Computed values

## orthorhombic CoFeNb in Imma
r²SCAN results
average volume per atom: 13.5 A^3/atom